Simulation summary

a 4-atom W cluster on bare rutile TiO2(110) (lowest form found, unreacted with the surface) was studied in rev-vdW-DF2 (remark: the same calculation in r2SCAN+rVV10 missed its lab check; rests on an intact structure that is metastable against reacting with the surface; depends on the slab's thickness), where its binding energy per atom against isolated adatoms (positive if bound) equals 1.58 eV, its energy to detach one atom as an isolated adatom equals 2.61 eV and its energy to split into adsorbed clusters of 2 and 2 atoms equals 3.16 eV.

a 3-atom Al cluster on α-cristobalite SiO2(101) with 2.4 OSiMe3 and 2.4 OH per nm² (lowest form found, unreacted with the surface) was studied in DFT (PBEsol) (remark: the same calculation in r2SCAN+rVV10 missed its lab check; may include a change of the surface itself; an atom lies within the surface; includes the cost of raising sunken adatoms to the surface; rests on an intact structure that is metastable against reacting with the surface), where its binding energy per atom against isolated adatoms (positive if bound) equals 0.85 eV and its energy to detach one atom as an isolated adatom equals 1.77 eV.

Ni_3 cluster on bare TiSi2(001) with the C54 (Strukturbericht) structure (lowest form found, including any reaction with the surface) was studied in r²SCAN+rVV10 (remark: this method missed its lab check; may include a change of the surface itself; it reacts with the surface, and a lower structure may well be missing; the thin slab distorts; the surface is metastable, as it has a lower form), where its binding energy per atom against isolated adatoms (positive if bound) equals 0.26 eV, its energy per atom relative to the bulk metal equals -0.93 eV and its binding energy per atom against free atoms (positive if bound) equals 5.78 eV.

Sb_5 cluster adsorbed on Al(111) (lowest form found, unreacted with the surface) was studied in DFT (PBEsol) (remark: the same calculation in r2SCAN+rVV10 missed its lab check; a cluster changed between flat and heaped in this method), where its binding energy per atom against isolated adatoms (positive if bound) equals -0.16 eV, its energy to detach one atom as an isolated adatom equals -0.13 eV, its binding energy per atom against free atoms (positive if bound) equals 3.41 eV and its energy to split into adsorbed clusters of 3 and 2 atoms equals -0.17 eV.

Cu_2 cluster on the clean IrO2(110) surface (lowest form found, unreacted with the surface) was studied in DFT (PBEsol) (remark: the same calculation in r2SCAN+rVV10 missed its lab check; may include a change of the surface itself; the thin slab distorts), where its binding energy per atom against isolated adatoms (positive if bound) equals 0.42 eV and its energy to detach one atom as an isolated adatom equals 0.85 eV.

a 6-atom antimony cluster supported on the bare (10-10) surface of wurtzite ZnO (lowest form found, unreacted with the surface) was studied in rev-vdW-DF2 (remark: the same calculation in r2SCAN+rVV10 missed its lab check; a larger cell may hold a lower, longer shape; the flat form isn't level), where its binding energy per atom against isolated adatoms (positive if bound) equals 1.01 eV, its energy to detach one atom as an isolated adatom equals 1.59 eV, its binding energy per atom against free atoms (positive if bound) equals 2.92 eV, its energy to split into adsorbed clusters of 4 and 2 atoms equals 0.55 eV and its energy to split into adsorbed clusters of 3 and 3 atoms equals 1.04 eV.

a 3-atom niobium nucleus on the surface of monolayer MoSe2 (lowest form found, unreacted with the surface) was studied in DFT (PBEsol) (remark: the same calculation in r2SCAN+rVV10 missed its lab check; the program warned about an electronic state), where its binding energy per atom against isolated adatoms (positive if bound) equals 2.00 eV, its energy per atom relative to the bulk metal equals 3.02 eV and its binding energy per atom against free atoms (positive if bound) equals 4.69 eV.

Within RPBE, Fe_2 cluster adsorbed on Ta(110) (lowest form found, unreacted with the surface) (remark: the same calculation in r2SCAN+rVV10 missed its lab check) is found to have a binding energy per atom against isolated adatoms (positive if bound) of 0.04 eV, an energy to detach one atom as an isolated adatom of 0.09 eV, an energy per atom relative to the bulk metal of 0.25 eV and a binding energy per atom against free atoms (positive if bound) of 4.02 eV.